{"compound": "amorphous Al2O3 with 7.2 OH per nm²", "system": "reaction [C4H10O3P]* + Mo(cht)(CO)3 → [C4H10O3P]Mo(cht)(CO)2* + CO (Mo(cht)(CO)3 = tricarbonyl(cycloheptatriene)molybdenum) at a full inhibitor layer of butylphosphonic acid (bound by BuPO3H2 + OH* → PC4H10O3* + H2O; 5.4 per nm²), less one molecule per cell,, 1.11 nm² cell", "method": "HSE06-D3(BJ)//r²SCAN+rVV10", "remark": "not checked against measurements; an unconfirmed saddle; one patch of a glass that a learned potential made; the reference layer relaxed to a lower form; the slab has a lower form", "saddle-point energy relative to the isolated reactants [eV]": 1.52, "activation barrier relative to the adsorbed state [eV]": 2.27}
{"compound": "OH-terminated amorphous SiO₂ (4.1 OH nm⁻²)", "system": "reaction O-[C6H12BO2]* + MoCl5 → O-MoCl4* + [C6H12BO2]Cl at a full inhibitor layer of pinacolborane (bound by HBpin + H* → BC6H12O2* + H2; 2.8 per nm²), 1.45 nm² cell", "method": "optB88-vdW//r²SCAN+rVV10", "remark": "not checked against measurements; one patch of a glass that a learned potential made; the reference layer relaxed to a lower form; the slab has a lower form", "saddle-point energy relative to the isolated reactants [eV]": 1.22, "activation barrier relative to the adsorbed state [eV]": 2.08, "E(adsorbed products) − E(separated reactants) [eV]": 0.55, "E(separated products) − E(separated reactants) [eV]": 0.75}